Task: estimate the r2SCAN molecular dynamics result for the recoil ejection of Mo from the surface of molybdenum (110) (clean starting surface, added hydrogen coverage 21.5 nm⁻²) (kick along the outward normal to Mo, 10 Mo-Mo and 4 Mo-H bonds to the surface, 1.17 Å below the highest atom, 0.84 nm² cell at 0 K) (remark: not checked against measurements).
Answer: estimated final outward KE of ejected Mo following a recoil of 10.13 eV 0.05 eV, estimated final outward KE of ejected Mo following a recoil of 10.94 eV 0.95 eV and estimated final outward KE of ejected Mo following a recoil of 13.29 eV 3.06 eV